r²SCAN+rVV10 gives an interstitial nitrogen atom in 3R-indium monoselenide a shortest N–In separation, defect charge 0 of 2.10 Å and a shortest N–In separation, defect charge -1 of 2.12 Å.
DFT-HSE06 gives nitrogen replacing phosphorus in zinc-blende indium(III) phosphide a shortest N–In separation, defect charge 0 of 2.26 Å and a nitrogen displacement from the lattice site in the 0 charge state of 0.00 Å.